Calculated properties

Calculations on an extra La atom in amorphous MgSiO3 (charge +3, Fermi level at mid-gap, mean over cells' lowest sites) with r²SCAN+rVV10 on r²SCAN geometries (remark: not checked against measurements; a learned potential made the glass) yield an incorporation energy with respect to bulk La of -4.88 eV and a solution energy relative to an isolated La atom of -9.10 eV.